C49-TiSi2(021), Si termination, with P in a subsurface interstitial site, axes a < c < b, 1.2 P atoms/nm², most stable site 2.37 to 4.73 Å deep by rev-vdW-DF2 (remark: the real surface would probably be partly covered by its own adatoms; metastable, as a structure with a displaced host atom lies over 1 eV lower) => height of P above the clean surface's top atoms -5.54 Å, distance from P to the nearest Si 2.11 Å, distance from P to the nearest Ti 2.18 Å, Bader charge of P -1.72 e